First-principles data

At the HSE06 level, monoclinic Zr2CoNi in No. 11 shows a formation energy per atom of -0.25 eV per atom. According to PBEsol, ilmenite-type MnNiO3 (under biaxial strain of -3% in the (0001) plane, other dimensions fixed) has a largest atomic spin magnetic moment of 2.119 μB, an E(ε) − E(0) of 28.69 meV per atom and an average of the two in-plane principal stresses (tension taken as positive) of -18.14 GPa. When unstrained MnNiO3 (R-3) is measured, the ordered moment is 2.2 μB (for Mn, neutron diffraction). According to optPBE-vdW, tetragonal InSn in No. 123 has an electronic density of states near the Fermi level (within about 0.2 eV) of 0.614 states/eV per atom, a direction-averaged ωp of 8.938 eV, an ab-plane unscreened plasma frequency of 9.376 eV, a Drude plasma energy ħω_p along the c axis of 7.990 eV, an orientationally averaged ρλ figure of merit of 8.255 10⁻¹⁶ Ω m² and an in-plane ρλ product of 7.624 10⁻¹⁶ Ω m². At the LDA level, RbLiCl2 in P4/nmm (remark: without LO-TO splitting) shows a top zone-centre optical mode of 428 cm⁻¹. According to HSE06, hexagonal Zr3IrRhNiAl3 in No. 174 has a V/N of 16.7 A^3/atom. At the r²SCAN level, tetragonal Y2ZnGa3Al4 in No. 115 shows an electronic density of states near the Fermi level (within about 0.2 eV) of 0.394 states/eV per atom. At the HSE06 level, orthorhombic MoWRh4Cu2 in No. 65 shows a longitudinal wave velocity of the polycrystalline aggregate of 5.849 km/s, an isotropic aggregate VS of 3.030 km/s and a Debye temperature (elastic) of 424.2 K. At the HLE16 level, AgAlS2 in P3m1 shows an average ε∞ of 5.606 and a directionally averaged long-wavelength refractive index of 2.368. In the lab, AgAlS2 (chalcopyrite, I-42d) shows a refractive index of 2.3. At the r²SCAN level, α-CuInSe2 (at p = 2 GPa) shows a volume change of -2.967 %. At the PBEsol level, rhombohedral AlGaSb2 in No. 160 (superlattice period 1 + 1) shows a V/N of 28.9 A^3/atom. At the PBEsol level, rhombohedral MgAgCl3 in No. 148 shows a formation energy per atom of -1.32 eV per atom. At the LDA level, rhombohedral CaCP2 in No. 166 shows a formation energy per atom of 0.07 eV per atom. According to LDA, FeCu2Al4 in I4/mmm has an electronic density of states near the Fermi level (within about 0.2 eV) of 0.474 states/eV per atom. According to PBEsol, orthorhombic TiMo2TaSi4 in No. 25 (+1.5% [010] uniaxial strain) has an electronic density of states near the Fermi level (within about 0.2 eV) of 0.452 states/eV per atom, an E(ε) − E(0) of 2.655 meV per atom and a σ (uniaxial, tension positive) of 3.994 GPa. At the r²SCAN level, orthorhombic Ca2Al2S5 in No. 46 (remark: doubtful) shows a hole effective mass (harmonic mean over directions) of 0.674 m_e. At the r²SCAN level, monoclinic CdSnGeZnS4 in No. 6 shows a hole effective mass (harmonic mean over directions) of 0.750 m_e. According to PET-MAD-S 1.6 (machine-learned potential), monoclinic K3Lu3Se4S2 in No. 12 has an isotropic aggregate VS of 2.232 km/s and a Debye temperature (elastic) of 245.4 K. At the HSE06 level, monoclinic Ba2Ga4Te3Se5 in No. 6 shows a V/N of 32.0 A^3/atom. According to r²SCAN, PbLa2TiO6 in P21/c has a hole effective mass (harmonic mean over directions) of 0.853 m_e. At the vdW-DF2 level, FrCs3CuBr3 in Amm2 shows a formation energy per atom of -1.55 eV per atom. According to PBEsol, Sc3GaAlN5 in I4mm has a bulk modulus K of 215 GPa. According to PBEsol, tetragonal CrNi3Zn2 in No. 123 (with the lattice vectors of MoNi3Zn2) has a minimum optical phonon frequency ω_min at the Γ point (imaginary modes negative) of 101.1 cm⁻¹. According to LDA (VWN), cubic TaNbV4 in No. 216 (with the lattice vectors of ZrNbV4) has a computed E_gap of 0.00 eV. According to r²SCAN, monoclinic RbKAuBi in No. 11 has an electron effective mass m* of 0.49 m_e.